Simulation summary

Cs2PaS6Y2 in No. 12
functional: r²SCAN+rVV10 shifted to the HSE06 gap
refractive index extrapolated to infinite wavelength: 2.09
optical dielectric constant: 4.37
589 nm refractive index: 2.34
double refraction at long wavelengths: 0.137
Δn(589 nm): 0.395
absorption threshold for vertical transitions at α = 1 μm⁻¹: 1.99 eV

InS in C2/m
functional: r²SCAN+rVV10
electric field gradient V_zz at In: -17.3 ×10²¹ V/m²
electric field gradient asymmetry η at the indium nucleus: 0.29
magnitude of e²qQ/h at the In site: 323 MHz
highest-frequency In NQR line: 53.4 MHz
electric field gradient V_zz at S: -3.13 ×10²¹ V/m²
electric field gradient asymmetry η at the sulfur nucleus: 0.38